Relaxed structures from a DFT study of a P vacancy near the interface of Al2O3 on In-terminated InP(001)

They can include metastable forms and reference structures, such as a clean host or a free molecule. Learned potentials proposed many of the starting structures, and made any amorphous part.

A periodic cell (Al116H4In112O196P95, charge +2, net moment 1 μB), relaxed in HSE06:
523
Lattice="11.8136 11.8136 0 -11.8136 11.8136 0 0.3338 0.4991 31.6408" pbc="T T T"
In -5.411 5.609 0.049
O -4.261 10.594 0.014
O 7.539 10.595 0.013
In -11.415 11.913 0.026
In 0.398 11.936 0.019
In -5.31 17.446 0.018
In -2.892 2.992 0.164
In 2.676 3.237 0.169
In -0.236 6.172 0.159
In -2.815 14.844 0.225
In 2.69 15.048 0.223
In -0.233 18.005 0.172
In -5.832 11.864 0.356
In 5.952 11.851 0.353
In -2.992 9.109 0.636
In 8.829 9.132 0.63
In -8.915 9.121 0.957
In 2.868 9.122 0.955
P 4.534 4.619 1.496
P 4.461 16.486 1.56
P -1.585 4.619 1.705
P -4.524 7.415 1.747
P -1.302 10.665 1.732
P 10.514 10.696 1.738
P -4.419 13.516 1.687
P 7.355 13.514 1.692
P -1.515 16.433 1.735
P 1.529 1.65 1.811
P 7.315 7.418 1.751
P 1.465 13.465 1.804
P 1.381 19.217 1.824
P 1.374 7.352 1.877
P 4.491 10.632 2.038
P -7.305 10.651 2.031
In -0.297 2.866 2.947
In 3.371 6.255 2.98
In 5.841 15.02 3.139
In -2.869 12.034 3.169
In 8.889 12.011 3.159
In -5.892 15.015 3.155
In -0.013 14.963 3.207
In 3.05 17.868 3.215
In -0.029 20.893 3.223
In -3.038 6.051 3.264
In -5.864 8.965 3.304
In 5.978 8.982 3.291
In -0.023 9.111 3.252
In -2.962 17.884 3.253
In -8.876 12.084 3.418
In 2.914 12.124 3.374
P -1.499 7.567 4.682
P -4.366 10.542 4.664
P 7.458 10.524 4.692
P -1.488 13.525 4.726
P -7.329 13.587 4.735
P 4.481 13.554 4.747
P -4.437 16.421 4.726
P 1.523 16.415 4.678
P 7.314 16.417 4.73
P -1.467 19.382 4.702
P -1.526 1.683 4.771
P -7.405 7.574 4.758
P 4.448 7.582 4.804
P -10.338 10.508 4.757
P 1.472 10.538 4.758
In 0.014 0.195 6.201
In 3.007 3.208 6.229
In -5.917 6.113 6.227
In 5.975 6.092 6.234
In -8.852 9.067 6.24
In -2.952 9.094 6.205
In 2.948 9.11 6.223
In 8.916 9.059 6.197
In -5.851 12.02 6.172
In -0.013 12.048 6.201
In 5.95 12.012 6.166
In -2.942 14.975 6.217
In 2.969 14.992 6.22
In 8.796 14.986 6.206
In 0.054 17.918 6.155
In -0.207 6.334 6.442
P 1.489 1.719 7.643
P -1.496 4.604 7.704
P 4.457 4.672 7.707
P -4.418 7.605 7.672
P 1.52 7.613 7.725
P 7.422 7.61 7.68
P -1.462 10.548 7.679
P 10.358 10.55 7.685
P -7.351 10.568 7.66
P 4.467 10.552 7.67
P -4.408 13.491 7.687
P 1.494 13.5 7.674
P 7.394 13.477 7.696
P -1.44 16.464 7.654
P 4.437 16.457 7.704
P 1.487 19.397 7.685
In -8.826 12.046 9.14
In 2.981 12.037 9.15
In -2.897 17.946 9.145
In 0.039 3.158 9.183
In -2.96 6.149 9.184
In 2.991 6.113 9.206
In -5.891 9.089 9.161
In -0.001 9.111 9.196
In 5.938 9.078 9.161
In -2.926 12.027 9.174
In 8.892 12.02 9.173
In -5.868 14.977 9.169
In 0.023 14.987 9.152
In 5.921 14.981 9.163
In 2.971 17.939 9.169
In 0.021 20.885 9.159
P 1.48 4.669 10.646
P -1.447 7.594 10.649
P 4.476 7.592 10.644
P -4.404 10.549 10.637
P 7.413 10.546 10.639
P 1.494 10.575 10.637
P -7.366 13.523 10.627
P -1.438 13.503 10.635
P 4.448 13.513 10.633
P 10.373 13.498 10.642
P -4.387 16.483 10.617
P 1.481 16.481 10.632
P 7.405 16.467 10.634
P -1.438 19.41 10.645
P 4.466 19.402 10.632
P 1.486 22.391 10.611
In 2.972 3.193 12.1
In 5.976 6.133 12.141
In -2.934 9.071 12.12
In 2.952 9.056 12.074
In 8.89 9.063 12.114
In -5.854 12.068 12.099
In 5.962 12.065 12.1
In -2.898 15.016 12.09
In 2.965 15.009 12.086
In 8.915 15.015 12.099
In 5.956 17.955 12.143
In 2.949 20.877 12.056
In 0.023 6.136 12.165
In 0.022 12.039 12.156
In 11.843 12.026 12.152
In 0.031 17.946 12.152
P -7.369 10.54 13.469
P 4.448 10.538 13.476
P 1.483 1.764 13.585
P -1.436 4.637 13.629
P 4.468 4.645 13.573
P -4.343 7.576 13.638
P 1.5 7.632 13.624
P 7.477 7.577 13.639
P -1.484 10.544 13.605
P 10.331 10.542 13.604
P -4.373 13.569 13.556
P 1.485 13.58 13.585
P 7.441 13.565 13.56
P -1.434 16.452 13.622
P 4.461 16.455 13.572
P 1.502 19.45 13.614
In -8.795 12.053 14.916
In 3.018 12.054 14.915
In 2.992 6.109 15.043
In -5.845 9.168 14.963
In 5.973 9.164 14.966
In 2.989 17.927 15.038
In -0.059 9.039 15.117
In -2.919 12.099 15.058
In 8.898 12.096 15.06
In -5.882 14.985 15.066
In 5.929 14.986 15.064
In -0.056 20.85 15.112
In 0.017 3.19 15.167
In -2.877 6.073 15.17
In 0.016 15.006 15.163
In -2.872 17.883 15.167
P 4.592 7.582 16.434
P 1.392 10.744 16.379
P -7.179 13.278 16.445
P 4.635 13.279 16.445
P 4.59 19.397 16.431
P 1.391 22.557 16.377
P -4.552 10.763 16.464
P 7.264 10.762 16.466
P 1.552 4.691 16.586
P -1.425 13.46 16.633
P 10.389 13.46 16.635
P -4.403 16.392 16.63
P 7.408 16.392 16.63
P 1.552 16.506 16.582
P -1.335 7.453 16.727
P -1.333 19.265 16.725
In 2.943 9.107 17.444
In 2.943 20.921 17.443
In -3.017 9.114 17.544
In 8.799 9.112 17.545
In 3.039 14.745 17.649
In -8.774 14.743 17.651
In -5.51 6.442 17.961
In 6.307 6.44 17.962
In -2.995 14.789 18.147
In 8.817 14.79 18.147
In 0.304 0.452 18.176
In 0.302 12.267 18.176
In 0.454 6.163 18.448
O 1.47 7.944 18.368
In 0.454 17.976 18.444
O 1.471 19.757 18.367
In -5.776 12.154 18.463
In 6.038 12.154 18.462
O -4.539 8.111 18.605
O 7.277 8.109 18.605
O 1.494 2.037 18.776
O 1.494 13.851 18.773
O -4.051 13.205 19.14
O 7.763 13.205 19.14
O -7.398 15.124 19.153
O 4.416 15.123 19.151
H -2.222 4.046 19.261
O -9.138 10.124 19.302
O 2.677 10.123 19.303
H -2.221 15.858 19.261
O -3.193 10.214 19.367
O 8.621 10.214 19.367
O 3.374 5.99 19.672
O -7.509 12.485 19.747
O 4.306 12.484 19.747
O 3.374 17.804 19.67
Al 1.298 8.988 19.757
O -6.186 10.253 19.815
O 5.628 10.252 19.815
Al 1.297 20.801 19.755
O 0.682 4.604 19.901
Al -4.688 9.291 19.93
Al 7.126 9.29 19.93
O 0.683 16.418 19.898
Al 4.578 4.811 19.998
O -0.403 9.346 20.023
Al 4.578 16.624 19.996
O -5.759 17.628 19.961
O 6.054 17.628 19.959
O -0.404 21.159 20.02
O -0.307 11.792 20.087
O 11.507 11.791 20.087
Al 1.101 2.924 20.236
Al 1.102 14.738 20.233
Al -1.728 10.651 20.339
Al 10.085 10.65 20.338
Al -7.853 10.836 20.316
Al 3.962 10.836 20.317
O -0.114 6.947 20.635
O -0.115 18.761 20.633
Al -7.461 14.037 20.738
Al 4.353 14.037 20.736
O -0.425 2.468 20.997
Al -3.868 13.22 20.953
Al 7.946 13.221 20.953
O -0.425 14.282 20.993
Al 3.068 6.802 21.143
O 2.248 8.319 21.105
O -5.585 13.974 21.117
O 6.229 13.974 21.116
Al 3.068 18.616 21.14
O 2.248 20.133 21.103
O 2.574 2.937 21.228
O 2.574 14.75 21.225
O -2.308 12.257 21.341
O 9.506 12.257 21.341
Al 0.423 5.499 21.389
O -4.677 8.226 21.398
O 7.137 8.225 21.397
Al 0.423 17.312 21.386
Al -5.634 6.703 21.528
Al 6.18 6.703 21.529
Al -0.872 8.338 21.516
Al -0.873 20.151 21.514
O -2.274 9.552 21.637
O -7.073 15.818 21.581
O 4.74 15.817 21.58
O -2.273 21.367 21.638
O -3.304 14.868 21.679
O 8.51 14.867 21.68
Al -0.473 12.617 21.8
Al 11.341 12.615 21.798
O -8.66 10.649 21.978
O 3.156 10.648 21.98
Al -1.58 3.253 22.121
O 2.088 5.647 22.13
O 4.524 6.917 22.142
O -4.532 11.945 22.136
O 7.283 11.945 22.137
Al -1.579 15.067 22.119
Al -5.143 15.476 22.106
Al 6.67 15.475 22.106
O 2.087 17.46 22.127
O 4.523 18.73 22.139
O -7.566 12.979 22.332
O 4.249 12.978 22.33
O -0.909 4.881 22.393
O -0.908 16.694 22.392
O -10.607 12.716 22.542
O 1.209 12.713 22.54
O -4.901 17.243 22.537
O 6.911 17.243 22.537
Al 3.042 4.076 22.592
Al 2.137 9.257 22.622
Al 3.041 15.889 22.59
O -1.986 19.195 22.648
Al 2.136 21.071 22.619
O -1.985 7.382 22.651
Al -3.376 8.563 22.704
Al 8.437 8.563 22.704
O 0.321 9.049 22.691
O 0.321 20.863 22.688
Al -5.886 12.886 22.784
Al 5.928 12.885 22.784
Al -2.892 11.497 23.012
Al 8.922 11.496 23.012
Al -8.991 12.139 22.985
Al 2.824 12.139 22.983
O -0.999 11.46 23.22
O 10.816 11.461 23.22
O -0.878 2.287 23.436
O -0.876 14.095 23.429
Al -1.57 6.012 23.643
O -5.333 14.484 23.555
O 6.482 14.482 23.555
Al -1.569 17.826 23.641
O 1.579 3.724 23.767
O 4.127 4.775 23.849
O 2.865 8.108 23.789
O 1.578 15.536 23.763
O 4.125 16.589 23.847
O 2.866 19.925 23.785
Al 0.992 2.037 23.948
Al 3.792 6.576 23.946
O -3.313 9.968 23.891
O 8.5 9.967 23.891
Al 0.996 13.848 23.948
Al 3.789 18.39 23.945
Al -0.063 10.222 23.98
Al -0.063 22.035 23.978
O -4.251 7.691 24.059
O 7.563 7.69 24.058
Al -4.533 5.976 24.216
O 1.768 10.341 24.227
O -3.037 12.909 24.162
O 8.778 12.905 24.166
Al -4.528 17.787 24.216
O 1.768 22.157 24.225
O -2.881 5.165 24.438
O -2.878 16.977 24.437
O -9.072 13.076 24.521
O 2.744 13.075 24.519
O -0.104 6.357 24.589
O 6.093 12.249 24.555
O -5.722 12.251 24.555
O -0.106 18.174 24.589
Al -4.537 13.546 24.787
Al 7.276 13.544 24.786
Al 1.159 5.091 24.877
O 5.233 6.809 24.942
Al 1.155 16.906 24.871
O 5.235 18.625 24.936
Al -1.568 13.431 25.088
Al 10.242 13.435 25.094
Al 2.389 8.992 25.245
Al 2.389 20.807 25.243
Al -3.661 8.944 25.331
Al 8.151 8.942 25.33
O 0.209 1.436 25.416
O 2.606 5.921 25.4
O -0.832 9.552 25.414
O 0.21 13.239 25.411
Al -6.814 16.526 25.396
Al 4.996 16.523 25.394
O -5.047 16.598 25.418
O 6.762 16.596 25.415
O 2.6 17.741 25.392
O -0.834 21.368 25.412
O -5.483 9.582 25.651
O 6.329 9.581 25.651
O -2.378 7.563 25.773
O -2.38 19.377 25.776
Al -3.342 4.101 25.896
Al -0.445 7.767 25.873
Al -3.334 15.912 25.895
Al -0.445 19.582 25.876
O -1.655 3.299 25.965
Al -5.826 11.273 26.015
Al 5.989 11.273 26.018
Al -8.191 13.316 26.037
Al 3.62 13.314 26.039
O -1.651 15.109 25.957
Al -6.422 8.159 26.093
Al 5.39 8.159 26.097
O -7.289 14.904 26.124
O 4.523 14.902 26.119
O -4.055 14.29 26.258
O 7.757 14.29 26.256
O 1.25 8.319 26.375
O -8.089 8.805 26.356
O 3.723 8.804 26.36
O 1.25 20.14 26.375
O 0.999 4.305 26.474
O -2.119 12.248 26.492
O 9.696 12.256 26.504
O 0.995 16.12 26.466
O -7.313 11.91 26.712
O 4.501 11.906 26.713
O 8.61 9.68 26.947
Al -1.538 10.495 26.896
Al 10.273 10.497 26.891
Al 0.696 1.002 27.013
O -3.2 9.674 26.951
Al 0.692 12.814 27.013
Al 2.615 5.121 27.131
O 4.506 5.413 27.083
Al 2.606 16.938 27.126
O 4.495 17.23 27.073
Al -0.452 3.59 27.235
O -0.679 6.517 27.181
Al -2.435 6.586 27.231
O 0.229 11.187 27.239
Al -0.452 15.405 27.236
O -0.677 18.337 27.188
Al -2.432 18.401 27.236
O 0.233 23.003 27.234
O -5.227 7.522 27.328
O 6.588 7.523 27.328
O -9.486 13.341 27.29
O 2.326 13.334 27.289
O -3.149 5.006 27.438
O -4.968 12.071 27.38
O 6.845 12.071 27.386
O -3.134 16.813 27.441
Al -3.442 13.023 27.571
Al 8.364 13.036 27.581
Al 2.615 8.146 27.756
Al 2.616 19.961 27.753
Al -7.021 15.541 27.881
Al 4.778 15.541 27.876
O -0.343 2.003 28.068
O 1.988 6.467 28.116
O -0.351 13.815 28.057
O 1.985 18.285 28.113
Al 5.584 6.36 28.318
Al -3.981 8.749 28.328
Al 7.827 8.756 28.325
Al 5.57 18.177 28.316
O 3.047 3.862 28.388
O -0.925 9.358 28.398
O 3.036 15.675 28.375
O -0.927 21.174 28.388
Al 0.335 6.117 28.524
O 4.232 7.699 28.535
Al -6.502 12.309 28.481
Al 5.303 12.308 28.48
Al 0.335 17.933 28.535
O 4.231 19.52 28.532
O -6.984 13.984 28.608
O 4.819 13.982 28.601
O -5.603 16.442 28.627
O 6.187 16.449 28.623
O -2.861 7.371 28.7
O -3.114 14.428 28.742
O -2.869 19.189 28.701
O -0.172 4.44 28.815
O 2.002 9.577 28.838
Al 0.392 10.407 28.782
O 8.66 14.444 28.751
O -0.165 16.253 28.814
O 2.009 21.394 28.84
Al 0.401 22.21 28.769
Al -8.803 13.816 28.913
Al 3.003 13.819 28.914
Al -3.88 16 28.903
Al 7.903 16.017 28.898
O -5.362 9.707 28.997
O 6.44 9.708 28.997
O -2.775 12.015 29.027
O 9.037 12.03 29.038
O -8.178 12.018 29.284
O 3.634 12.01 29.29
Al 10.452 13.047 29.377
Al -1.383 13.076 29.375
Al -1.639 8.305 29.696
Al -6.55 8.595 29.658
Al 5.258 8.592 29.66
Al -1.643 20.126 29.69
O -0.189 7.093 29.805
O -0.199 18.912 29.81
O -3.088 9.449 29.872
O 8.72 9.463 29.854
Al -8.788 10.565 29.939
Al 3.018 10.557 29.938
Al -4.048 10.988 29.86
Al 7.757 10.994 29.857
O -0.153 11.75 29.868
O -0.138 23.551 29.863
O -5.742 7.048 30.005
O 6.077 7.048 30.005
O -5.475 12.15 29.955
O 6.33 12.152 29.954
O 1.695 13.988 30.136
O 1.703 2.185 30.151
Al 0.472 3.46 30.154
Al 0.49 15.284 30.164
O -3.732 4.757 30.627
O -3.684 16.561 30.627
O -0.987 2.461 30.732
O -7.617 9.468 30.701
O 4.181 9.451 30.707
O -0.977 14.287 30.734
H -7.553 14.774 30.882
H 4.241 14.779 30.878
O 1.199 4.692 31.215
O 1.223 16.515 31.21
O 2.053 10.848 31.378
O -9.731 10.876 31.385
O -1.357 8.254 31.488
O -1.366 20.095 31.477
